| formula | symmetry | case | method | remark | result |
|---|---|---|---|---|---|
| amorphous InGaZnO4 with a low mass density of 5.53 g cm⁻³ | - | O atom (bonded to 2 In, 1 Ga and 1 Zn; 3.04 Å from the defect) at an O vacancy holding one H (charge -1; as H on metal; the missing O was bonded to 1 In, 1 Ga and 2 Zn; nearest metals Zn at 1.9 Å, Ga at 1.9 Å, In at 2.3 Å, Zn at 2.4 Å and Ga at 3.5 Å) | r2SCAN | not checked against measurements; a learned potential made the glass; it may ionize in a larger cell; metals trap two of the electrons, and in HSE06 such forms are almost never as stable as charge +1; without the cell's charged background, about 0.2 eV higher per unit of positive charge; with the core hole its sign may differ | initial-state O 1s binding-energy shift (relative to its element's mean in the defect-free film) -0.22 eV; initial-state O 1s binding-energy shift (relative to the same atom without the defect) -0.40 eV |
| fluorinated m-HfO2(-111) with 18.3 F/nm² | - | reaction Hf(HCOO)2* + 2 F* → Hf vacancy + HfF2(HCOO)2(g) at a top Hf atom (originally bonded to already come out onto the surface, 6.3 Å from its site, and has 6 F), with surface reconstruction, 1.31 nm² surface cell | HSE06-D3(BJ)//r²SCAN+rVV10 | not checked against measurements; the surface has many rebuilt forms, and lower ones may exist; the surface is metastable, as it has a lower form | desorption energy of the etch product 3.68 eV |
| clean W(110) | - | reaction [C5H7O2]* + Hf(OtBu)4 → OtBu* + [C5H7O2]Hf(OtBu)3* (Hf(OtBu)4 = tetrakis(tert-butoxo)hafnium) at a full inhibitor layer of acetylacetone (enol) (bound by Hacac → C5H7O2* + ½ H2; 2.7 per nm²), slab cell with a surface area of 1.48 nm² | optB88-vdW//r²SCAN+rVV10 | not checked against measurements; from a constrained structure, not a true saddle | transition-state energy (relative to the separated reactants) 4.73 eV; activation barrier (from the adsorbed state) 5.86 eV |
| P* on Si-terminated TaSi2(10-12) (* = surface-bound atom) | - | - | optB88-vdW//rev-vdW-DF2 | the same calculation in rev-vdW-DF2 missed its lab check | formation energy (against PH3(g) and H2(g)) -1.37 eV |
| OH-covered (0001) face of α-Al2O3 bearing 15.3 bridging OH groups per square nanometre | - | ordered monolayer of the aminosilane C14H16F17NSi (O-H* + R-SiMe2(NMe2) → O-SiMe2R* + HNMe2, R = 1H,1H,2H,2H-perfluorodecyl), 2-molecule cell, 2.56 molecules/nm² | rev-vdW-DF2 | this kind of calculation missed its lab check | monolayer thickness (from the uncoated surface's top atom to the molecules', not counting H) 12.4 Å |
| interstitial C near the interface of SiO2 on the polar faces of 4H-SiC | - | 6.1 Å into the 4H-SiC from interface 2, the C face, (000-1), of 4H-SiC against SiO2, bonded to 1 C + 2 Si at charge +2, bonded to 4 Si at charge -2 | HSE06 | one site in one model; the defect moves or rebonds away from this site; this method missed its lab check | isotropic C-13 hyperfine coupling of the atom with the most spin (charge state -1) 40.7 MHz |
| gas-phase reaction SiCl(CH3)3 + Si(OH)3(Si(OH)3) → Si(CH3)3(Si(OH)3) + SiCl(OH)3 | - | second reactant: a molecular model of an oxygen vacancy, which is an Si-Si bond; surface modeled: silica | ωB97M-V//ωB97X-D3(BJ) | not checked against measurements; another of the model's groups binds in the highest saddle, which may lie too low | activation enthalpy at 298 K (from separated reactants, singlet path) 204.3 kJ/mol |
| gaseous Cd(NMe2)2 | - | - | PBE0-D3(BJ) | - | Cd-N distance (centre to ligand) 1.996 Å; intrinsic atomic orbital charge on the central Cd 1.27 e; Bader charge on the central Cd 0.99 e |
| solid phase of Fe2(CO)6(S2) | - | molecular solid, P-1, 2 f.u. per primitive cell | PBE0-D4//rev-vdW-DF2 | the same calculation in rev-vdW-DF2 missed its lab check on differences between like compounds; melting and decomposition are ignored; this method overstates metal-organics' vapor pressures, on average over tenfold | log10 of the vapor pressure in Pa (-25 °C) -1.5; log10 of the vapor pressure in Pa (25 °C) 1.5; log10 of the vapor pressure in Pa (75 °C) 3.6; sublimation temperature at a vapor pressure of 1 Torr 311 K |
| ZrCp(NMe2)3 adsorbed on α-cristobalite SiO2(101) with 4.9 single silanols per nm² | - | coverage 0.61 per nm², intact | HSE06-D3//r²SCAN+rVV10 | the same calculation in r2SCAN+rVV10 missed its lab check; at best metastable, as a reacted form is lower in r2SCAN+rVV10 | adsorption energy (negative if bound) -1.17 eV |
| gaseous SnOCl | - | name: chlorooxotin | PBE0-D3(BJ)//ωB97X-D3(BJ) | not checked against measurements | vertical ionization energy 10.12 eV; adiabatic ionization energy (the cation is rearranged) 8.73 eV; vertical electron affinity 2.66 eV; adiabatic electron affinity 3.08 eV; anion vertical detachment energy 3.38 eV |
| Co(CO)2 adsorbed on the Co(0001) surface | - | - | rev-vdW-DF2 | - | shortest bond from adsorbate Co to surface Co 2.30 Å; shortest bond from adsorbate C to surface Co 1.83 Å; longest Co-C bond length within the adsorbate 2.34 Å; longest C-O bond length within the adsorbate 1.26 Å; Co-O bond length within the adsorbate 1.95 Å |
| monoclinic HfO2 | P21/c | interstitial N next to interstitial N, charge -1, Ci symmetry, local vibrational mode: the only one, mainly a stretch of N-N | RPBE at r²SCAN's lattice | its lab check passed, but had no case like this | harmonic wavenumber 1960 cm-1 |
| unmodified TiN (100) surface | - | ordered monolayer of the thiol C6H6S (R-SH → RS* + ½ H2, R = phenyl), 2-molecule cell, 3.2 molecules/nm² | optB88-vdW on rev-vdW-DF2 geometries | this kind of calculation missed its lab check; such changes were mostly too negative; noisy by about 0.05 eV | change in work function on coating 1.04 eV |
| amorphous In-Ga oxide (In:Ga = 3:1) | - | O atom (bonded to 2 In and 1 Ga; 3.25 Å from the defect) at an O vacancy (charge 0; the missing O was bonded to 3 In; nearest metals In at 1.8 Å, In at 2.2 Å, In at 2.3 Å, In at 2.8 Å and Ga at 3.8 Å) | LAK on r²SCAN geometries | such values missed their lab check; a learned potential made the glass | quadrupole coupling C_Q of ¹⁷O 5.30 MHz |
| parallel bilayer of H-WTe2 on H-MoTe2 in AbA CaC stacking | - | stacking written from the bottom layer up, anion sites capitalized, lattice mismatch fully accommodated by strain | rev-vdW-DF2 with spin-orbit coupling | not checked against measurements | theoretical band gap 0.7 eV |
| gas-phase dissociative electron attachment e⁻ + GeH2(tBu) → GeH2 + tBu⁻ | - | - | ωB97M-V//ωB97X-D3(BJ) | not checked against measurements | thermochemical threshold energy at 0 K 1.87 eV |
| gaseous BMe2(NCO) | - | name: (isocyanato)dimethylborane | binary-encounter-Bethe (BEB) theory on Hartree-Fock orbitals with an ωB97M-V threshold | not checked against measurements | total electron-impact ionization cross section at 12 eV 0.154 Å²; total electron-impact ionization cross section at 15 eV 0.736 Å²; total electron-impact ionization cross section at 20 eV 2.97 Å²; total electron-impact ionization cross section at 30 eV 6.76 Å²; total electron-impact ionization cross section at 50 eV 10.2 Å²; total electron-impact ionization cross section at 70 eV 11.2 Å² |
| gas-phase oxidative addition of CH3OH to Ir(acac) to form IrH(CH3O)(acac) | - | acac: acetylacetonate | PBE0-D3(BJ)//ωB97X-D3(BJ) | the same calculation in ωB97M-V missed its lab check on activation energies | activation enthalpy at 298 K (from separated reactants, singlet path) -71.4 kJ/mol |
| second intermediate in the aqueous cleavage of the Al-O bond of [Al(OH)3-OSi(OH)3]⁻ (a cluster model of a silicate of Al) by H3PO4 | - | 3 further explicit waters, etchant at 1 mol/L, a path on which the metal first binds the new group; at this point: with the bond whole and a new group other than water on the metal | B3LYP-D4/C-PCM | - | Al-O distance (bond to the leaving group) 2.043 Å |
| reaction SiCl2* → SiCl* + Cl* on Ni/Si-terminated NiSi(111) precovered with 3.5 Cl per nm² | - | lateral cell area: 1.16 nm² | harmonic transition-state theory on r²SCAN+rVV10//rev-vdW-DF2 | the same calculation in rev-vdW-DF2 missed its lab check on clean surfaces' barriers; the saddle has no imaginary mode on a rigid slab; the surface itself rearranges; the layer rearranges into a higher form than its reference, and a lower one may exist | log10 of the forward rate constant in s⁻¹ (200 °C) 9.9; log10 of the forward rate constant in s⁻¹ (300 °C) 10.3; log10 of the forward rate constant in s⁻¹ (400 °C) 10.6; log10 of the backward rate constant in s⁻¹ (300 °C, per site at unit coverages) 3.9 |
| B2 TiRu | Pm-3m | r2SCAN structure | r2SCAN | - | product ρλ of resistivity and mean free path (constant mean free path) 16.5 ×10⁻¹⁶ Ω m² |
| β-Si3N4(0001) surface with OH and NH densities of 6.0 and 6.0 nm⁻², respectively | - | reaction N-H* + Ru(EtCp)(NC4H4) → N-Ru(EtCp)* + pyrrole (Ru(EtCp)(NC4H4) = (ethylcyclopentadienyl)(pyrrolyl)ruthenium), 1.50 nm² supercell, gas pressure 10 Pa | transition-state theory on r²SCAN+rVV10 | this method missed its lab check on sticking probabilities; a higher saddle may lie on the way; other bonds change too; the saddle may be that of another motion; the slab has a lower form; with estimated vibrations | log10 of the prefactor of the reaction from the adsorbed state in s⁻¹ (250 °C) 14.3; log10 of the rate constant of the reaction from the adsorbed state in s⁻¹ (250 °C) -1.2 |
| the reaction Zr(N(CH3)2)(Cp)* → Zr(Cp)* + N(CH3)2* on Si-terminated ZrSi2(021) (axes c < a < b) | - | - | RPBE//rev-vdW-DF2 | the top lies below the separated reactants or products | activation barrier from the adsorbed reactant -0.03 eV |